DFT results

[GGA-PBEsol] ordered Mg₀.₅Zn₀.₅S in I4̄2d, No. 122: total energy with respect to the R3m structure = -8.68 meV per atom